Calculations on a (100) slab of Zr<sub>2</sub>PdH<sub>2</sub> (zirconium palladium hydride) (I4/mmm, No. 139) (7.9 Å thick) with r2SCAN meta-GGA yield a vacuum work function of 3.85 eV.
Calculations on a neutral In-on-Al antisite (site 2 of 2) in In5Al3N8 (Pm) (32-atom cell) with HSE06 hybrid DFT yield an average outward breathing displacement of the defect's nearest neighbours of 0.199 Å and a maximum atomic displacement in the host lattice of 0.207 Å.
Calculations on Cu<sub>5</sub>Sn intermetallic (F-43m, No. 216) with vdW-DF3-opt2 yield a density of states within about 0.4 eV of the Fermi energy of 0.387 states/eV per atom.
Calculations on the (010) ordered SrS<sub>0.25</sub>Se<sub>0.75</sub> surface (P2/c, No. 13) (8.7 Å thick) with r2SCAN meta-GGA yield a calculated E<sub>g</sub> (direct) of 2.495 eV.
In the lab, undoped MgTi2O5 (Cmcm) shows a band gap of 3.6 eV (298 K). With r2SCAN+D3(BJ)-ATM, we obtain for Pt substituting for Mg (PtMg) in karrooite (magnesium dititanate) (Cmcm, No. 63) (1-in-6 replacement) a calculated max. energy gap near E<sub>F</sub> of 1.614 eV and a calculated energy of the lowest unoccupied state relative to the highest occupied state of 1.614 eV.
Calculations on a (110) slab of TiNb intermetallic (I4/mmm, No. 139) (14.7 Å thick) with HISS (remark: doubtful: it includes the strain energy of another functional's geometry) yield a surface energy σ of 2.03 J/m^2.
Calculations on Ag at the Pt position (Ag_Pt) in orthorhombic Zr2Pt2AlBi (Fdd2) (sublattice concentration 1/8) with r2SCAN meta-GGA yield an energy of substitution of 3.50 eV.
In the lab, CrPt3 (Pm-3m) shows an ordered moment of 2.22 μB (for Cr, 300 K, ordered alloy). With DFT (PBEsol), we obtain for L12 CrPt<sub>3</sub> a density of states within about 0.4 eV of the Fermi energy of 1.072 states/eV per atom, a DOS spin polarization near E<sub>F</sub> of 61.57 % and a maximum site-projected spin moment of 2.702 μ_B.
Calculations on a neutral Ar interstitial (Ar<sub>i</sub>) in CaPt<sub>3</sub>B (calcium platinum boride) (P-31m, No. 162) (30-atom host supercell) with rMS-RPBEl yield a density of states within about 0.4 eV of the Fermi energy of 0.293 states/eV per atom.
Calculations on a thin (110)-oriented layer of SnAu intermetallic (ca. 15 Å thick) with sX-LDA yield a density of states within about 0.2 eV of the Fermi energy of 0.404 states/eV per atom.
Calculations on Au substituting for Zr (AuZr) in zirconium monosulfide (ZrS) (P4/nmm, No. 129) (1-in-16 replacement) with r2SCAN meta-GGA yield a density of states within about 0.4 eV of the Fermi energy of 0.519 states/eV per atom.
With SevenNet-l3i5 (machine-learned potential), we obtain for the neutral Sr vacancy (VSr) in SrTiPd<sub>6</sub> intermetallic (P4/mmm, No. 123) (relative to the pure elements, supercell of 32 atoms) a defect formation energy of 2.67 eV.
With r2SCAN+D4, we obtain for a (10-11) slab of Ag<sub>2</sub>Al<sub>3</sub> intermetallic (R-3m, No. 166) (7.6 Å thick) (remark: doubtful: it includes the strain energy of another functional's geometry) a surface energy σ of 1.17 J/m^2.
Calculations on Zr substituting for Sc in B2 ScRu (Pm-3m) (1 in 16) with LAK yield a density of states within about 0.4 eV of the Fermi energy of 0.791 states/eV per atom.
Calculations on TaOCl<sub>2</sub>Br (C2/m, No. 12) with DD-r2SCANH yield a calculated max. energy gap near E<sub>F</sub> of 4.769 eV and a calculated energy of the lowest unoccupied state relative to the highest occupied state of 4.769 eV.
With HSE06 hybrid DFT, we obtain for CaFeIrP2 (I-4m2) a density of states within about 0.2 eV of the Fermi energy of 0.222 states/eV per atom.